First-principles data

Formula, Case, Functional, Quadrupole coupling eQVzz/h of ²⁵Mg [MHz], Net spin on the atom (in its Voronoi cell) [electrons]
4H-silicon carbide, "defect pair of Mg on the Si site and a C-on-Si antisite (Mg(Si)–C(Si)), 4H polytype, charge -1, spin 1/2, on the quasi-cubic site of Si and the quasi-cubic site of Si, about C1 symmetry, nucleus: Mg with 4 C at 2.07 to 2.26 Å, part of the defect, 2.26 Å from the atom with the most spin", PBEsol on HSE06 geometries, 15.2, 0.052